Task: estimate the DSH result for LiAgAl2S4 (I-4).
Answer: calculated band gap 4.75 eV

Task: estimate the r2SCAN+D3(BJ)-ATM result for Hf3TiCN3 (#38).
Answer: calculated band gap 0.00 eV